{"compound": "N2H4* → NH2NH* + H* on Cp-precovered Ru(0001) (1.3 Cp/nm²)", "system": "in-plane cell area 1.59 nm²", "method": "r2SCAN+rVV10//rev-vdW-DF2", "remark": "the same calculation in rev-vdW-DF2 missed its lab check on clean surfaces' barriers; the clean surface's cell may differ in width", "TS energy shift, covered minus clean surface, gas-referenced [eV]": 0.34}
{"compound": "reaction of adsorbed N2H4 with adsorbed F to give adsorbed NH2NH and adsorbed HF on Mo(110) pre-covered with 10.7 F atoms per nm²", "system": "in-plane cell area 1.12 nm²", "method": "optB88-vdW//rev-vdW-DF2", "remark": "the same calculation in rev-vdW-DF2 missed its lab check on clean surfaces' barriers; the layer has a lower arrangement that the search missed; the layer rearranges into a higher form than its reference, and a lower one may exist", "TS energy shift, covered minus clean surface, gas-referenced [eV]": 0.27}